DFT results

[rev-vdW-DF2] TiNb2Ru6Al3 (space group I4/mmm, #139), point defect V_Ru^{0} (next to 4 Al and 4 Nb), 24-site supercell: density of states within about 0.4 eV of the Fermi level = 0.408 states/eV per atom
[OFR2] InAgCu6Ni4Sn4 (space group C2/m, #12): density of states within about 0.4 eV of the Fermi level = 0.358 states/eV per atom
[r²SCAN] Ba2Pt3AgSn4 (space group P-4m2, #115), point defect Zn_Sn (site 1 of 3), 1 in every 16 substituted: density of states within about 0.4 eV of the Fermi level = 0.492 states/eV per atom
[GGA-PBEsol] MgZnBi, two-dimensional crystal: density of states within about 0.4 eV of the Fermi level = 0.231 states/eV per atom
[rev-vdW-DF2] Pd8GaTe2 (space group P-1, #2): density of states within about 0.4 eV of the Fermi level = 0.433 states/eV per atom
[r²SCAN] LaPtAlSi2 (space group I4mm, #107): density of states within about 0.4 eV of the Fermi level = 0.314 states/eV per atom
[GGA-PBEsol] BaNi3Ga2 (space group P-1, #2): density of states within about 0.4 eV of the Fermi level = 0.681 states/eV per atom, shear modulus (Hill average) = 27.88 GPa, Young's modulus (Hill average) = 71.75 GPa, Poisson's ratio (Hill average) = 0.287, longitudinal speed of sound in a polycrystal = 3.638 km/s, transverse speed of sound in a polycrystal = 1.990 km/s
[HISS] FeGa (space group R-3m): density of states within about 0.4 eV of the Fermi level = 0.245 states/eV per atom, spin polarisation near the Fermi level = -36.93 %, largest spin moment on one atom = 2.833 μB
[v2-sregTM] MgRh2 (space group Fd-3m, #227), point defect Pt_Rh, 1 in every 16 substituted: density of states within about 0.4 eV of the Fermi level = 0.929 states/eV per atom
[r²SCAN+D3(BJ)] ordered NbW0.5Mo0.5S4 (space group Pm, #6): density of states within about 0.4 eV of the Fermi level = 0.445 states/eV per atom
[OFR2] Y7LuAsP3Te4 (space group C2/m, #12), distant pair: density of states within about 0.4 eV of the Fermi level = 0.361 states/eV per atom
[GGA-PBEsol] CsCl-type PdAl, point defect Pt_Al, Pt doping level: 6.25%: density of states within about 0.4 eV of the Fermi level = 0.298 states/eV per atom
[BEEF-vdW] Ta5MoN6 (space group P31m, #157), point defect H_i^{0}, 36-site supercell: density of states within about 0.4 eV of the Fermi level = 0.369 states/eV per atom
[SOGGA11] ordered Hf0.5Ti0.5NbO4 (space group Pm, #6), point defect F_O (site 4 of 8), 1 in every 16 substituted: density of states within about 0.4 eV of the Fermi level = 0.310 states/eV per atom
[r²SCAN] V5Mo4 (space group I4/mmm, #139): density of states within about 0.4 eV of the Fermi level = 0.949 states/eV per atom
[rMGGAC] Zr5AgSn3 (space group P6_3/mcm, #193): density of states within about 0.4 eV of the Fermi level = 0.655 states/eV per atom
[HSE] body-centered cubic vanadium metal: density of states within about 0.4 eV of the Fermi level = 1.266 states/eV per atom
[rVV10] TiMo3S7Se (space group Pm, #6), point defect Cl_S (site 6 of 7), 1 in every 28 substituted: density of states within about 0.4 eV of the Fermi level = 0.331 states/eV per atom
[r²SCAN] Rh5Ni2 (space group I4/mmm): density of states within about 0.4 eV of the Fermi level = 1.284 states/eV per atom, spin polarisation near the Fermi level = -16.51 %, largest spin moment on one atom = 0.919 μB
[r²SCAN] MnCr3Al4B4 (space group Cm, #8): density of states within about 0.4 eV of the Fermi level = 0.540 states/eV per atom
[LDA] RhAl3 (space group P42/mnm), Fe substituting for Rh, 1 in 8: density of states within about 0.4 eV of the Fermi level = 0.271 states/eV per atom
[HSE] YCuP (space group P6_3/mmc, #194), point defect V_P^{0}, 24-site supercell: density of states within about 0.4 eV of the Fermi level = 0.418 states/eV per atom
[GGA-PBEsol] Ba2TiFeO6 (space group Fm-3m, #225), point defect V_Ti^{0}, 40-site supercell: density of states within about 0.4 eV of the Fermi level = 0.388 states/eV per atom, spin polarisation near the Fermi level = 15.53 %
[optB88-vdW] Cs2PbCrCl6 (space group I4/m, #87): density of states within about 0.4 eV of the Fermi level = 0.210 states/eV per atom, spin polarisation near the Fermi level = 100 %, largest spin moment on one atom = 3.579 μB